DFT results

free-standing (100) slab of polar orthorhombic (Pca21) Hf₀.₅Zr₀.₅O₂ with 6 cation layers, c the polar axis, planes alternately Hf and Zr, 1×2 in-plane supercell, bare, 1 Hf replaced by Ca and 1 missing O per 51 Å² cell, dopants in the middle layers by one-shot HSE06 on r2SCAN+rVV10 orbitals and geometries (remark: not checked against measurements; the doped film is only metastable; includes a rearrangement of a face) -> solution energy per calcium atom from rock-salt CaO, releasing monoclinic HfO₂ 1.078 eV per Ca